| Crystal | Space group | Method | Computed largest E_g near the Fermi energy [eV] | Computed HOMO-LUMO energy gap ΔE_HL [eV] |
|---|---|---|---|---|
| Sc₂SrO₄ | Fd-3m, cubic | r2SCANh | 5.014 | 5.014 |